Computed values

## CuF6Nb in P312, trigonal
DFT-r2SCAN results
theoretical density: 4.22 g/cc
formation energy with respect to competing phases: 31 meV/atom
atomization energy per atom: 4.77 eV per atom

## Y4N2Te3 in C2/m
DFT-r2SCAN results
calculated direct band gap: 1.51 eV

## ordered Ba0.5Sr0.5HfO3 in I-42m, tetragonal
DFT-r2SCAN results
magnetic moment per atom: 0.00 μB per atom

## Cu4Ge4Tm3(1 1 0) surface in Immm, orthorhombic
DFT-r2SCAN results
r2SCAN molecular adsorption energy of NH3: -1.23 eV